crystal & symmetry & case & method & remark & conduction-band effective mass [m0] \\
\hline
CaZnP & C2/m & - & N12 & doubtful & 1.04 \\
In3Al2As3Sb2 & Imm2 & - & r2SCAN+D3(BJ)-ATM & - & 0.06 \\
Zn5HgSe4Te2 & P31m & - & r2SCAN meta-GGA & - & 0.10 \\
BaTl2MoWO8 & R3m & - & r2SCAN meta-GGA & - & 1.72 \\
Lu2Sc2InN5 & C2 & - & GGA-PBEsol & doubtful & 0.30 \\
NaAcPb2Se2S2 & Imm2 & - & TASK & - & 0.31 \\
Rb4Mg4Bi3As & I4mm & - & SCAN+rVV10 & - & 0.09 \\
PbZnSeTe & P3m1 & - & HSEsol & - & 0.14 \\
LiBaBiI3Cl3 & P1 & - & GGA-PBEsol & doubtful & 0.52 \\
Mg2Zn3S4Te & R3m & - & r2SCAN+rVV10 & - & 0.20 \\
Pb2Sn2SeTe3 & C2/m & - & DFT-LDA & doubtful: the gap is so narrow that the bands may be inverted & 0.10 \\
MgTeMoO6 & P21212 & - & r2SCAN+rVV10 & doubtful & 1.60 \\
Sr2CaBN3 & P4/mmm & - & DFT-LDA & - & 0.29 \\
HfPt3S8 & C2/m & - & HISS & doubtful: differences from other cells or methods may come from unequal k-meshes, smearings or other settings & 0.45 \\
ordered InSe0.5S0.5 & P63mc & two-dimensional structure, 2L & DFT-LDA & - & 0.18 \\
Zn2SiO4 & I-42m & - & r2SCAN meta-GGA & - & 0.37 \\
Ba6PtS5 & C2/m & - & GGA-PBEsol & - & 1.34 \\
Ge2ZrF8 & C2/m & two-dimensional structure, 2L & HSE06 hybrid DFT & doubtful & 3.54 \\
ScIn2GaAl3N7 & Cm & - & GGA-PBEsol & - & 0.24 \\
MgAg2SiS4 & I-42m & - & r2SCAN meta-GGA & - & 0.25 \\
Ba3SrBi2S & Immm & - & GGA-PBEsol & - & 0.08 \\
Ba2MgBi2 & Ibam & - & vdW-DF2 & - & 0.41 \\
Bi2Sb4S4Te5 & Cm & - & r2SCAN+D3(BJ) & doubtful: the gap is so narrow that the bands may be inverted & 0.15 \\
In3Ga5Al2P6As4 & C2 & - & DFT-LDA & - & 0.07 \\
K2B4BiPO12 & P-1 & - & HLE17 & doubtful & 2.38 \\
B3AlNAsP2 & Pm & - & MGGAC & - & 0.35 \\
Ba8CaSe3Te6 & P31m & - & r2SCAN meta-GGA & - & 0.40 \\
TeO3 & C2/m & - & N12-SX & - & 0.49 \\
Cd4HgSeTe4 & P1 & - & SCAN & - & 0.05 \\
RbNa2As & Pmmn & - & HLE16 & - & 0.21 \\
CuAg3Al4O8 & R-3m & - & DFT-LDA & - & 0.54 \\
BaAg2SiS2Te2 & C2 & - & r2SCAN meta-GGA & - & 0.49 \\